{"formula": "free-standing rutile (P42/mnm) TiO2(001) slab with 10 cation layers", "case": "at -2% biaxial strain, bare", "xc": "r2SCAN+rVV10", "remark": "not checked against measurements; these methods wrongly put other TiO2 phases below rutile", "energy relative to the bulk rutile (P42/mnm) phase without strain [meV per cation]": 453.4, "energy of the equally strained crystal that it was cut from relative to the bulk rutile (P42/mnm) phase without strain [meV per cation]": 31.2}